Relaxed structures from a DFT study of CHNHC adsorbed on Co/Si-terminated CoSi2(110)

They can include metastable forms and reference structures, such as a clean host or a free molecule. Learned potentials proposed many of the starting structures, and made any amorphous part.

A slab (C2Co30H2NSi60), relaxed in rev-vdW-DF2 with the first 54 atoms held:
95
Lattice="11.3475 0 0 -3.7825 10.6985 0 0 0 22.5" pbc="T T F"
Co 0 0 6
Si 6.935 0.446 6
Si 9.456 1.337 6
Co 5.043 1.783 6
Si 0.63 2.229 6
Si 3.152 3.12 6
Co -1.261 3.566 6
Si 5.674 4.012 6
Si 8.195 4.904 6
Co 3.783 5.349 6
Si -0.63 5.795 6
Si 1.891 6.687 6
Co -2.522 7.132 6
Si 4.413 7.578 6
Si 6.935 8.47 6
Co 2.522 8.915 6
Si -1.891 9.361 6
Si 0.63 10.253 6
Si 1.261 0.446 7.891
Co 8.195 0.892 7.891
Si 3.783 1.337 7.891
Si 6.304 2.229 7.891
Co 1.891 2.675 7.891
Si 8.826 3.12 7.891
Si 0 4.012 7.891
Co 6.935 4.458 7.891
Si 2.522 4.904 7.891
Si 5.043 5.795 7.891
Co 0.63 6.241 7.891
Si 7.565 6.687 7.891
Si -1.261 7.578 7.891
Co 5.674 8.024 7.891
Si 1.261 8.47 7.891
Si 3.782 9.361 7.891
Co -0.63 9.807 7.891
Si 6.304 10.253 7.891
Co 0 0 9.783
Si 6.935 0.446 9.783
Si 9.456 1.337 9.783
Co 5.043 1.783 9.783
Si 0.63 2.229 9.783
Si 3.152 3.12 9.783
Co -1.261 3.566 9.783
Si 5.674 4.012 9.783
Si 8.195 4.904 9.783
Co 3.783 5.349 9.783
Si -0.63 5.795 9.783
Si 1.891 6.687 9.783
Co -2.522 7.132 9.783
Si 4.413 7.578 9.783
Si 6.935 8.47 9.783
Co 2.522 8.915 9.783
Si -1.891 9.361 9.783
Si 0.63 10.253 9.783
Co 8.203 0.889 11.614
Co 5.662 8.027 11.611
Co -0.621 9.811 11.628
Si 1.263 0.431 11.692
Si 3.794 1.34 11.724
Si 6.315 2.229 11.686
Co 1.895 2.669 11.675
Si 8.836 3.109 11.675
Si 0.019 4.02 11.667
Co 6.946 4.462 11.683
Si 2.53 4.891 11.72
Si 5.063 5.801 11.658
Co 0.615 6.245 11.708
Si 7.569 6.697 11.686
Si -1.276 7.601 11.664
Si 1.277 8.495 11.696
Si 3.774 9.372 11.694
Si 6.305 10.247 11.672
Si 9.467 1.32 13.543
Si 8.305 4.905 13.498
Co 3.86 5.423 13.518
Si 1.998 6.772 13.452
Co -2.523 7.145 13.55
Si 6.911 8.413 13.526
Si -1.874 9.37 13.537
Si 0.59 10.252 13.533
Co 7.538 10.614 13.525
Si 7.042 0.501 13.562
Co 5.108 1.756 13.557
Si 0.637 2.086 13.576
Si 3.204 3.146 13.573
Co -1.174 3.512 13.554
Si 5.655 3.994 13.558
Si 4.452 7.644 13.558
Co 2.541 8.993 13.581
Si -0.607 5.948 13.702
C 0 4.435 14.63
C 1.794 2.86 14.919
N 1.152 4.133 15.213
H 1.745 4.898 15.573
H 2.089 2.297 15.815

A slab (C2Co30H2NSi60), relaxed in rev-vdW-DF2 with the first 54 atoms held:
95
Lattice="11.3475 0 0 -3.7825 10.6985 0 0 0 22.5" pbc="T T F"
Co 0 0 6
Si 6.935 0.446 6
Si 9.456 1.337 6
Co 5.043 1.783 6
Si 0.63 2.229 6
Si 3.152 3.12 6
Co -1.261 3.566 6
Si 5.674 4.012 6
Si 8.195 4.904 6
Co 3.783 5.349 6
Si -0.63 5.795 6
Si 1.891 6.687 6
Co -2.522 7.132 6
Si 4.413 7.578 6
Si 6.935 8.47 6
Co 2.522 8.915 6
Si -1.891 9.361 6
Si 0.63 10.253 6
Si 1.261 0.446 7.891
Co 8.195 0.892 7.891
Si 3.783 1.337 7.891
Si 6.304 2.229 7.891
Co 1.891 2.675 7.891
Si 8.826 3.12 7.891
Si 0 4.012 7.891
Co 6.935 4.458 7.891
Si 2.522 4.904 7.891
Si 5.043 5.795 7.891
Co 0.63 6.241 7.891
Si 7.565 6.687 7.891
Si -1.261 7.578 7.891
Co 5.674 8.024 7.891
Si 1.261 8.47 7.891
Si 3.782 9.361 7.891
Co -0.63 9.807 7.891
Si 6.304 10.253 7.891
Co 0 0 9.783
Si 6.935 0.446 9.783
Si 9.456 1.337 9.783
Co 5.043 1.783 9.783
Si 0.63 2.229 9.783
Si 3.152 3.12 9.783
Co -1.261 3.566 9.783
Si 5.674 4.012 9.783
Si 8.195 4.904 9.783
Co 3.783 5.349 9.783
Si -0.63 5.795 9.783
Si 1.891 6.687 9.783
Co -2.522 7.132 9.783
Si 4.413 7.578 9.783
Si 6.935 8.47 9.783
Co 2.522 8.915 9.783
Si -1.891 9.361 9.783
Si 0.63 10.253 9.783
Co 8.234 0.927 11.624
Co 6.891 4.473 11.634
Co 5.662 8.023 11.607
Si 1.27 0.418 11.652
Si 3.803 1.306 11.659
Si 6.326 2.239 11.661
Co 1.911 2.675 11.731
Si 8.828 3.171 11.726
Si -0.022 3.994 11.693
Si 2.548 4.899 11.714
Si 4.999 5.801 11.737
Co 0.638 6.218 11.694
Si 7.555 6.695 11.687
Si -1.291 7.578 11.674
Si 1.286 8.488 11.682
Si 3.786 9.389 11.688
Co -0.626 9.781 11.668
Si 6.299 10.245 11.673
Si 7.021 0.484 13.548
Co 5.113 1.771 13.495
Si 0.628 2.128 13.532
Si -0.722 5.887 13.461
Si 1.91 6.806 13.469
Si 4.466 7.606 13.538
Si 6.87 8.464 13.547
Si -1.959 9.356 13.498
Si 0.683 10.28 13.495
Co 7.524 10.687 13.516
Si 9.441 1.384 13.57
Si 3.246 3.036 13.59
Si 5.663 4.037 13.584
Si 8.085 4.903 13.558
Co 8.782 7.139 13.57
Co 2.556 8.957 13.578
Co -1.274 3.71 13.699
Co 3.691 5.424 13.677
C 0.336 3.583 14.65
C 2.71 4.127 14.987
N 1.295 4.294 15.223
H 1.027 5.142 15.743
H 3.299 4.18 15.912

A slab (C2Co30H2NSi60), relaxed in rev-vdW-DF2 with the first 54 atoms held:
95
Lattice="11.3475 0 0 -3.7825 10.6985 0 0 0 22.5" pbc="T T F"
Co 0 0 6
Si 6.935 0.446 6
Si 9.456 1.337 6
Co 5.043 1.783 6
Si 0.63 2.229 6
Si 3.152 3.12 6
Co -1.261 3.566 6
Si 5.674 4.012 6
Si 8.195 4.904 6
Co 3.783 5.349 6
Si -0.63 5.795 6
Si 1.891 6.687 6
Co -2.522 7.132 6
Si 4.413 7.578 6
Si 6.935 8.47 6
Co 2.522 8.915 6
Si -1.891 9.361 6
Si 0.63 10.253 6
Si 1.261 0.446 7.891
Co 8.195 0.892 7.891
Si 3.783 1.337 7.891
Si 6.304 2.229 7.891
Co 1.891 2.675 7.891
Si 8.826 3.12 7.891
Si 0 4.012 7.891
Co 6.935 4.458 7.891
Si 2.522 4.904 7.891
Si 5.043 5.795 7.891
Co 0.63 6.241 7.891
Si 7.565 6.687 7.891
Si -1.261 7.578 7.891
Co 5.674 8.024 7.891
Si 1.261 8.47 7.891
Si 3.782 9.361 7.891
Co -0.63 9.807 7.891
Si 6.304 10.253 7.891
Co 0 0 9.783
Si 6.935 0.446 9.783
Si 9.456 1.337 9.783
Co 5.043 1.783 9.783
Si 0.63 2.229 9.783
Si 3.152 3.12 9.783
Co -1.261 3.566 9.783
Si 5.674 4.012 9.783
Si 8.195 4.904 9.783
Co 3.783 5.349 9.783
Si -0.63 5.795 9.783
Si 1.891 6.687 9.783
Co -2.522 7.132 9.783
Si 4.413 7.578 9.783
Si 6.935 8.47 9.783
Co 2.522 8.915 9.783
Si -1.891 9.361 9.783
Si 0.63 10.253 9.783
Co 8.162 0.875 11.605
Co 1.895 2.692 11.604
Co 6.968 4.436 11.613
Si 7.529 6.66 11.625
Co 5.684 8.03 11.601
Si 1.25 0.474 11.69
Si 3.772 1.355 11.675
Si 6.294 2.22 11.691
Si 8.832 3.083 11.689
Si -0.004 4.001 11.727
Si 2.537 4.903 11.71
Si 5.073 5.782 11.675
Co 0.6 6.251 11.691
Si -1.304 7.551 11.714
Si 1.297 8.47 11.72
Si 3.78 9.35 11.692
Si 6.282 10.274 11.683
Co -0.616 9.791 11.758
Si -2.117 9.343 13.445
Co 5.035 1.786 13.526
Co 3.903 5.3 13.539
Si 2.081 6.641 13.504
Co 8.633 7.099 13.491
Si 4.501 7.574 13.549
Co 11.25 0.159 13.555
Si 6.922 0.436 13.584
Si 9.201 1.238 13.639
Si 0.806 2.305 13.6
Si 3.141 3.104 13.567
Co 10.097 3.364 13.559
Si 5.788 3.987 13.568
Si 8.173 4.787 13.634
Si -0.826 5.667 13.553
Si 6.834 8.564 13.585
Co 2.613 8.857 13.619
Si 0.633 10.281 13.628
C 0.491 6.664 14.477
C 1.117 8.984 14.925
N 0.238 7.833 15.057
H -0.728 8.014 15.378
H 1.4 9.409 15.901
